DFT results

We ran r²SCAN on a Ni dopant on a Si site in zinc-blende Ge0.5Si0.5 and found that its Ni–Ge nearest-neighbour bond length for charge -1 is 2.26 angstrom and its off-center distance of the Ni dopant, charge state -1 is 0.13 angstrom.